Simulation summary

r2SCAN with half a core hole gives an O atom (of a hydroxyl; neighbours In at 2.10 Å (which has 6 O), Zn at 2.11 Å (4 O), Zn at 2.43 Å (5 O); H at 0.968 Å; 0.97 Å from the defect) at interstitial H (charge +1; as a hydroxyl; nearest metals Zn at 2.5 Å, In at 2.6 Å, Zn at 2.6 Å, Zn at 2.6 Å and In at 3.0 Å) in amorphous In-Zn oxide (In:Zn = 1:2) (remark: such values missed their lab check; a learned potential made the glass; includes a lasting rearrangement of the glass) an O K-edge onset energy relative to that of the same atom in the defect-free cell of 2.13 eV and an E_centroid(with defect) − E_centroid(without defect) for the same atom's O K-edge absorption of 1.16 eV.

r2SCAN with half a core hole predicts that an O atom (neighbours Ga at 1.84 Å (which has 4 O), Ga at 1.88 Å (3 O), In at 2.07 Å (5 O); 2.97 Å from the defect) at an O vacancy (charge 0; the missing O was bonded to 1 In, 1 Ga and 1 Zn; nearest metals Ga at 1.5 Å, Zn at 1.7 Å, In at 2.3 Å, Zn at 3.0 Å and Zn at 3.2 Å) in amorphous InGaZnO4 of low density (5.24 g/cm³) (remark: such values missed their lab check; a learned potential made the glass; the structure isn't a minimum in HSE06) has an O K-edge onset energy relative to that of the same atom in the defect-free cell of -0.59 eV and an E_centroid(with defect) − E_centroid(without defect) for the same atom's O K-edge absorption of -0.13 eV.